Computed values

At the PBEsol on HSE06 geometries level, a substitutional copper impurity at the zinc site complexed with a substitutional sodium impurity at the zinc site in wurtzite ZnO (charge -1, spin 1/2, about Cs symmetry, nucleus: Zn with 4 O at 1.95 to 1.98 Å, 3.25 Å from the atom with the most spin, mean of 2 alike) (remark: the isotropic part lacks core polarization) shows a ⁶⁷Zn Fermi contact parameter a of -2.42 MHz and an axial component (A∥ − A_iso)/2 of the ⁶⁷Zn hyperfine tensor of 0.16 MHz.
At the DD-PBE0 on HSE06 geometries level, C on N's site next to Zn on Al's site in wurtzite AlN [P63mc] (charge -1, spin 1/2, about C3v symmetry, nucleus: Zn with 3 N at 2.00 Å and 1 C at 2.12 Å, part of the defect, 2.12 Å from the atom with the most spin) (remark: the isotropic part lacks core polarization) shows a ⁶⁷Zn Fermi contact parameter a of 9.46 MHz and an axial component (A∥ − A_iso)/2 of the ⁶⁷Zn hyperfine tensor of 14.3 MHz.
At the hybrid DFT (HSE06) level, Zn on Sn's site in rutile SnO2 [P42/mnm] (charge +2, spin 2, about C2v symmetry, nucleus: Zn with 4 O at 1.93 to 2.08 Å, part of the defect, 2.33 Å from the atom with the most spin) (remark: a lower, rearranged state exists; the isotropic part lacks core polarization) shows a ⁶⁷Zn Fermi contact parameter a of -9.08 MHz and an axial component (A∥ − A_iso)/2 of the ⁶⁷Zn hyperfine tensor of 0.75 MHz.
According to hybrid DFT (HSE06), Fe on Ga's site next to Zn on Ga's site in wurtzite GaN [P63mc] (charge 0, spin 2, about C1 symmetry, nucleus: Zn with 4 N at 1.99 to 2.13 Å, part of the defect, 3.19 Å from the atom with the most spin) (remark: the isotropic part lacks core polarization) has a ⁶⁷Zn Fermi contact parameter a of 7.19 MHz and an axial component (A∥ − A_iso)/2 of the ⁶⁷Zn hyperfine tensor of -0.54 MHz.